compound & symmetry & case & method & remark & result \\
\hline
CH$_{3}$OH(a) → CH$_{3}$O(a) + H(a) on the Ir(111) facet & - & - & harmonic transition-state theory on rev-vdW-DF2 & this method missed its lab check on barriers & log10 of the forward rate constant in s⁻¹ at 200 °C 6.9; log10 of the forward rate constant in s⁻¹ at 300 °C 7.8; log10 of the forward rate constant in s⁻¹ at 400 °C 8.5; log10 of the reverse reaction rate per site in s⁻¹ at unit coverages and 300 °C 8.5; log10 of the reactive sticking coefficient at 300 °C -2.9 \\
initially clean Ge(100)-p(2×2) with buckled dimers after adsorption of 3.1 O atoms per nm² & - & 1.28 nm² supercell & r²SCAN+rVV10 & a rebuilt layer, which a real surface needn't reach & mean atoms-in-molecules (AIM) charge on added O attached to 3 Ge and sitting more than 0.6 Å below the highest of them -1.30 e; mean O–Ge bond distance for added O coordinated to 3 Ge and lying more than 0.6 Å below at least one of them 1.952 Å \\
L12 ScPt3 & Pm-3m & r2SCAN structure & PBEsol + Boltzmann transport with a constant mean free path & not checked against measurements & [ρ(B) − ρ(0)]/ρ(0) (orbital, B ⊥ J, mean of three axes, Bλ = 100 T nm) 0.88 %; [ρ(B) − ρ(0)]/ρ(0) (orbital, B ⊥ J, mean of three axes, Bλ = 1000 T nm) 26 %; orbital Δρ/ρ (B ∥ I, three-axis average, Bℓ = 100 T nm) 0.53 %; orbital Δρ/ρ (B ∥ I, three-axis average, Bℓ = 1000 T nm) 19 % \\
breaking of the Si-O bond in a cluster model of SiO$_{2}$, Si(OH)F$_{2}$-OSi(OH)$_{3}$, on reaction with HF$_{2}$⁻ in the aqueous phase & - & explicit solvation by 3 further H2O, 1 mol dm⁻³ etchant, associative mechanism as an alternative to the lowest route found & ωB97M-V/C-PCM//B3LYP-D4 & this method missed its lab check & overall free-energy barrier ΔG‡ (25 °C, largest climb from the reactants or any earlier minimum) 54.2 kJ/mol \\
tetragonal (P42/nmc) HfO2 with Gd on 3.12% of the cation sites and Nb on 3.12% of the cation sites & - & stress-free, one quasi-random Hf30GdNbO64 cell & DFT (PBEsol) & the same calculation in r2SCAN+rVV10 missed its lab check & mean static dielectric constant at fixed strain 77.8; ε$_{min}$^S (static, smallest principal value) 19.0; middle principal static relative permittivity at fixed strain 98.8; largest principal static relative permittivity ε^S 115.7 \\
bare Mo(110) & - & MoOCl4 adsorbed on a full inhibitor layer of pyridine (bound by pyridine → C5H4N* + ½ H2; 4.6 per nm²), 1.54 nm² cell & optB88-vdW//r²SCAN+rVV10 & not checked against measurements; the adsorbed precursor is ionized, so this holds only at about one per cell & E$_{ads}$ of the molecule (negative = bound) -2.68 eV \\
gas-phase ion-pair formation e⁻ + AlMeEt → AlMe⁺ + C2H5⁻ + e⁻ & - & - & CCSD(T)//ωB97X-D3(BJ) & not checked against measurements & thermodynamic threshold energy at 0 K 9.67 eV \\
amorphous SiCN:H with a hydrogen content of 21 at.% (simulation cell Si$_{46}$N$_{32}$C$_{26}$H$_{28}$) & - & one CO2 molecule, bottleneck in one cell, ring of 10 Si + 6 C + 4 N, center 1.66 Å from the closest atom of the pristine glass, closest contact d(O–H) = 2.18 Å & transition-state theory on r²SCAN+rVV10 & not checked against measurements; the glass is a bond-switching model; for the intact gas, which may also react with the glass; uncertain by an order of magnitude or more; a real film may be far more permeable & log_10 of the 25 °C dilute-gas permeability through that cell, expressed in mol s⁻¹ m⁻¹ Pa⁻¹ -22.8; log_10 of the 200 °C dilute-gas permeability through that cell, expressed in mol s⁻¹ m⁻¹ Pa⁻¹ -20.0; log_10 of the 400 °C dilute-gas permeability through that cell, expressed in mol s⁻¹ m⁻¹ Pa⁻¹ -18.5 \\
aqueous wet-etch step in which water breaks the Si-Br bond of the post-halogen-etch silicon model cluster Si(SiH$_{3}$)$_{3}$-Br & - & associative mechanism, in pure water, 3 extra water molecules treated explicitly & LC-ωPBE-D3(BJ)/SMD//B3LYP-D4 & this method missed its lab check; no saddle was found, so a constrained structure stands in for it & free energy of the Si–O bond-forming transition state TS1 relative to the isolated reactants at 25 °C 24.1 kJ/mol \\
gaseous Fe(acnac)3 & - & acnac: 4-methylamino-3-penten-2-onato & r²SCAN-D4//PBE0-D3(BJ) & a ground state's spin is unsure & energy of the sextet relative to the doublet 24.3 kJ/mol; energy of the quartet relative to the doublet 57.1 kJ/mol \\
GaN (wurtzite), B content 4.17% of cation sites & - & (0001) growth plane, -2% biaxial strain, disorder represented by a single quasi-random Ga$_{46}$B$_{2}$N$_{48}$ supercell & DFT (PBEsol) & not checked against measurements & electromechanical coupling factor kt² 0.6 % \\
InP & F$\bar{4}$3m & under (111)[11$\bar{2}$] shear, all other stress components relaxed & r2SCAN meta-GGA & - & strain energy at 21% shear strain 75.4 meV per atom; strain energy at 24.5% shear strain 98.3 meV per atom; strain energy at 28% shear strain 123.0 meV per atom; strain energy at 31.5% shear strain 149.1 meV per atom; strain energy at 35% shear strain 176.3 meV per atom; strain energy at 38.5% shear strain 203.8 meV per atom \\
aqueous-phase H⁺ dissociation step from C$_{8}$H$_{5}$O$_{4}$⁻ to C$_{8}$H$_{4}$O$_{4}$²⁻ & - & ligand, in any protonation state: phthalate & ωB97M-V/SMD//B3LYP-D4 with no outer waters and a literature proton hydration energy & this method missed its lab check; the method's mean absolute error on like measurements is 3.0 log units & acid dissociation exponent at 25 °C 5.4; ΔG° of reaction at 25 °C 30.9 kJ/mol \\
hydroxylated m-HfO$_{2}$($\bar{1}$11) with terminal and bridging OH coverages of 2.3 and 2.3 nm⁻² & - & surface Hf atom (bonded to 6 O, and to N of the adsorbate; 1.9 Å below the adsorbate-free surface's top heavy atom) beside the adsorbed product of the step OH* + aniline → NHPh* + H2O, θ = 0.76 nm⁻² & r²SCAN on r²SCAN+rVV10 geometries & the product may have lower forms & Bader effective charge of hafnium in the ground state 2.61 e; Bader charge of Hf with the core hole (hole charge included) 2.71 e \\
low quartz (O$_{2}$Si) & - & Cu$_{\mathrm{i}}$-C$_{\mathrm{Si}}$ pair, charge 0, spin 1/2, about C2 symmetry, nucleus: Si with 4 O at 1.59 to 1.67 Å, 3.76 Å from the atom with the most spin, mean of 2 alike & DD-PBE0 on HSE06 geometries & the isotropic part lacks core polarization & ²⁹Si a$_{iso}$ 0.67 MHz; ²⁹Si anisotropic hyperfine parameter b (with A∥ = a + 2b) -0.28 MHz \\
O vacancy near the interface of SiO$_{2}$ on Si$_{0.5}$Ge$_{0.5}$(001) strained to Si & - & 2-coordinated site (all Si) in amorphous SiO$_{2}$, 2.1 Å away from interface 2 & HSE06 hybrid DFT & one site in one model; the defect moves or rebonds away from this site & net magnetic moment (spin only) in charge state +1 1 μ_B; shortest Si···Si separation across the vacancy, charge state +1 4.29 Å; Hirshfeld spin moment of the Si atom carrying the most spin, charge state +1 0.68 μ_B \\
gaseous bis(pentamethylcyclopentadienyl)strontium (Sr(C5Me5)2) & - & C atom (bonded to 3 C and Sr; one of 10 alike), single molecule in vacuum & r²SCAN+rVV10 & - & shortest C–C bond length 1.42 Å; longest C–C bond length 1.50 Å; bond distance R(C–Sr) 2.76 Å \\
dissociation step *CH$_{2}$C(C)CO → *CH$_{2}$CC + *CO on the (10$\bar{1}$5) facet of Ru & - & - & optB88-vdW//rev-vdW-DF2 & not checked against measurements & surface reaction energy ΔE, each adsorbate in its own cell -0.96 eV \\
clean (111)B surface of GaAs with 2×2 reconstruction & - & neutral Zn atom on Ga's site, 1.66 nm² supercell & rev-vdW-DF2//r²SCAN+rVV10 & r2SCAN+rVV10 missed its lab check; may include the trapping of the dopant's carrier & E$_{seg}$ (layer 6 → layer 2), negative if favorable 0.37 eV; ΔE(6→4), negative when favorable -0.02 eV \\
isolated system of one neutral magnesium atom and one neutral rubidium atom & - & unrestricted formalism, lowest electronic state obtained & scalar-relativistic r²SCAN & - & expectation value of the S² operator with the atoms 0.5 Å apart 0.75; expectation value of the S² operator with the atoms 0.6 Å apart 3.75; expectation value of the S² operator with the atoms 0.7 Å apart 3.75; expectation value of the S² operator with the atoms 0.8 Å apart 0.76; expectation value of the S² operator with the atoms 0.9 Å apart 0.77; expectation value of the S² operator with the atoms 1 Å apart 0.78 \\
t-phase ZrO$_{2}$ (P42/nmc) with 6.25% La (cation-site basis) and 1.56% compensating O vacancies (O-site basis) & - & 0 GPa, Zr$_{30}$La$_{2}$O$_{63}$ quasirandom supercell, single configuration & DFT (PBEsol) & not checked against measurements & one third of the trace of the optical dielectric tensor 5.52 \\
vacancy-compensated Ho-doped Pca2₁ Hf$_{0.5}$Zr$_{0.5}$O$_{2}$, Ho on 6.25% of cation sites and vacancies on 1.56% of O sites & - & 0 GPa, Hf$_{15}$Zr$_{15}$Ho$_{2}$O$_{63}$ quasirandom supercell, single configuration & DFT-LDA & - & mean static dielectric constant at fixed strain 22.8; ε$_{a}$ at fixed strain (static, long axis) 19.9; constant-strain static dielectric constant, b-axis component 24.4; static dielectric constant along the polar c axis at fixed strain 24.1 \\
amorphous Ga-Zn-O with Ga:Zn = 1:2 & - & Zn atom (bonded to 4 O; 2.63 Å from the defect) at an O vacancy holding two H (charge +2; as one H on metal and a hydroxyl; the missing O was bonded to 1 Ga and 3 Zn; nearest metals Ga at 1.9 Å, Zn at 1.9 Å, Zn at 2.1 Å, Zn at 2.8 Å and Zn at 3.3 Å) & LAK on r²SCAN geometries & such values missed their lab check; a learned potential made the glass & ⁶⁷Zn quadrupolar coupling constant C_Q 13.6 MHz \\
one C atom on free-standing monolayer h-BN with a single B vacancy & - & at the transition state for passing through & RPBE-D3(0) on r²SCAN+rVV10 geometries & - & net spin magnetic moment μ$_{s}$ 1 μ_B \\